Simulation summary

When Sn_6/H:Si(100)-(2×1), each dimer atom singly H-capped (lowest total energy among the structures sampled, no cluster-surface reaction) is calculated with r2SCAN+rVV10 (remark: this method missed its lab check; the intact adatom is only metastable; rests on an intact structure that is metastable against reacting with the surface), the energy to detach one atom as an isolated adatom is 2.68 eV.
We ran r2SCAN+rVV10 on a 3-atom Fe cluster on β-Si3N4(10-10) with 4.5 NH2 and 4.5 NH per nm² (lowest form found, unreacted with the surface) (remark: this method missed its lab check; may include a change of the surface itself; an atom lies within the surface; rests on an intact structure that is metastable against reacting with the surface) and found that its energy to detach one atom as an isolated adatom is 1.99 eV.
We ran DFT (PBEsol) on Co_4 on a bare (110)-oriented rutile TiO2 substrate (lowest total energy among the structures sampled, no cluster-surface reaction) (remark: the same calculation in r2SCAN+rVV10 missed its lab check; an atom lies within the surface; includes the cost of raising sunken adatoms to the surface; includes a change of depth between the clusters; depends on the slab's thickness) and found that its energy to detach one atom as an isolated adatom is -0.18 eV.
We ran r2SCAN+rVV10 on the clean GaAs(110) surface with an adsorbed Nb_5 cluster (lowest total energy among the structures sampled, no cluster-surface reaction) (remark: this method missed its lab check; an atom lies within the surface; a much lower form counts as reacted only by a slightly stretched bond; a larger cell may hold a lower, longer shape; rests on an intact structure that is metastable against reacting with the surface) and found that its energy to detach one atom as an isolated adatom is 2.06 eV.